Computed values

PBEsol on HSE06 geometries gives the hydrogen-fluorine pair (H(i)–F(O)) in θ-alumina (charge +1, spin 1/2, on the O site with 3 Al at a mean 1.83 Å, about C1 symmetry, nucleus: O with 4 Al at 1.77 to 2.00 Å, 2.25 Å from the atom with the most spin) (remark: this charge is never the stable one) an a_iso(¹⁷O) of -28.3 MHz, an electron–nuclear dipolar coupling constant T for ¹⁷O (A∥ = A_iso + 2T) of -6.15 MHz, an eQV_zz/h at the ¹⁷O nucleus of -0.74 MHz and a N↑ − N↓ in the atom's Voronoi cell of 0.036 electrons.

r2SCAN on HSE06 geometries gives substitutional iron in carbon (Fd-3m) (charge -1, spin 1/2, about C3v symmetry, nucleus: C with 3 C at 1.49 Å and 1 Fe at 1.75 Å, 1.75 Å from the atom with the most spin) (remark: in a test radical the isotropic part was over 25% off the all-electron value) an isotropic HFCC for ¹³C of 7.36 MHz and a dipolar ¹³C hyperfine coupling constant T (A∥ = a_iso + 2T) of 20.7 MHz.

HSE06-D3(BJ)//r2SCAN+rVV10 predicts that the reaction O-H* + SnBr4 → O-SnBr3* + HBr (first ligand exchange) on OH-functionalized amorphous InGaZnO4 (6.9 groups/nm²) (in-plane supercell area of 1.16 nm²) (remark: r2SCAN+rVV10 missed its lab check on barriers; a higher saddle may lie on the way; a lower path may exist; no saddle was found; one patch of a glass that a learned potential made; other bonds change too) has a reaction barrier with respect to the adsorbed initial state of 1.34 eV and an overall E_a (max. rise from any state to a later state, incl. desorption) of 1.34 eV.

r2SCAN gives the gallium-indium pair (Ga(i)–In(Ga)) in wurtzite gallium nitride (in the q = +3 charge state) (remark: such values missed their lab check, which had only other elements) a Ga 2p initial-state CLS (binding-energy scale, perfect-crystal reference) of one atom at a distance of 2.0 Å from the defect centre of 1.90 eV, an initial-state ΔE_B(Ga 2p), defective minus perfect crystal, for a single atom 2.1 Å from the defect centre (lower signed value of 2 site types there) of 1.61 eV, an initial-state Ga 2p core-level shift (CLS, binding-energy scale) from pristine bulk for one atom in the shell 2.1 Å from the defect center, higher in value of the shell's 2 site classes of 2.99 eV, an initial-state ΔE_B(Ga 2p), defective minus perfect crystal, for a single atom 3.9 Å from the defect centre (lower signed value of 2 site types there) of 1.67 eV and an initial-state ΔE_B(Ga 2p) w.r.t. perfect crystal (avg. of 2 atoms at r = 3.9 Å from defect center, higher-valued of 2 site types at this r) of 2.00 eV.

LDA on rescaled PBEsol geometries predicts that a (501) slab of cobalt (Fm-3m) (non-reconstructed, misoriented from the (100) plane) (remark: not checked against measurements) has a workfunction of 4.90 eV. Measurements on Co (fcc, Fm-3m) find a work function of 5 eV.

HSE06 ΔSCF on r2SCAN+rVV10 geometries predicts that an In atom (in C2H6In; bonded to 2 C, and to 2 O of the surface) of the adsorbed product of the step O-H* + InMe3 → O-InMe2* + CH4 on hydroxylated monoclinic (-111) HfO2 with surface densities of 2.3 × 10¹⁴ cm⁻² terminal OH, 2.3 × 10¹⁴ cm⁻² bridging OH and 2.3 × 10¹⁴ cm⁻² H2O (at a coverage of 0.76/nm²) (remark: not checked against measurements; the product may have lower forms) has an In 3d5/2 core-level shift vs. In bonded to 3 C in gas-phase TMIn of -1.02 eV.

r2SCAN ΔSCF gives an O atom (of a hydroxyl; neighbours Zn at 2.00 Å (which has 4 O), In at 2.20 Å (5 O), In at 2.22 Å (5 O); H at 1.009 Å; 1.01 Å from the defect) at an O vacancy holding two H (charge +2; as one H on metal and a hydroxyl; the missing O was bonded to 2 In and 2 Zn; nearest metals Zn at 1.9 Å, In at 2.1 Å, Zn at 2.6 Å, In at 3.0 Å and In at 3.6 Å) in amorphous In-Zn-O with In:Zn = 1:1 (remark: a learned potential made the glass; without the cell's charged background, about 0.2 eV higher per unit of positive charge) a ΔBE(O 1s) relative to the O mean in the defect-free film of 1.59 eV.

HSE06 gives an O vacancy with added 2 H near the interface of amorphous SiO2 on amorphous InGaZnO4 (model 2) (0.4 Å into the amorphous SiO2 from interface 1) (remark: one site in one model; includes a wider rearrangement of the stack; its depth differs with its charge; not checked against measurements) an energy released on binding 2 free H atoms at constant charge 0 of 4.43 eV.